DFT results

According to PBE, Al2RbI7 [Fdd2, No. 43] has a formation energy per atom of -0.88 eV per atom.

According to r²SCAN, NiNb4P [I422, No. 97] has a formation energy per atom of -0.60 eV per atom.

According to PBE, Ti7Mo2Al5 [R-3m] has a formation energy per atom of -0.36 eV per atom.

At the r2SCAN+rVV10 level, HgB2O4 [P21/c, No. 14] shows a formation energy per atom of -1.96 eV per atom.